rev-vdW-DF2//r2SCAN+rVV10 run on N2H4 adsorbed on a free monolayer of WSe2, coverage 0.66 per nm², intact (remark: not checked against measurements) finished: E_slab+ads − E_slab − E_ads,free = -0.24 eV